{"compound": "Ni2CuAuZn4", "space_group": "R-3m, #166", "system": "197Au Mössbauer parameters", "method": "r2SCAN meta-GGA", "Mössbauer quadrupole splitting of gold [mm/s]": -0.06, "V_zz at the Au nucleus [×10²¹ V/m²]": -0.56, "gold electric field gradient (EFG) asymmetry parameter": 0.00}
{"compound": "Ca4RuIr2", "space_group": "C2/m, #12", "system": "193Ir Mössbauer parameters", "method": "r2SCAN meta-GGA", "Mössbauer quadrupole splitting of iridium [mm/s]": 1.71, "V_zz at the Ir nucleus [×10²¹ V/m²]": 11.1, "iridium electric field gradient (EFG) asymmetry parameter": 0.06}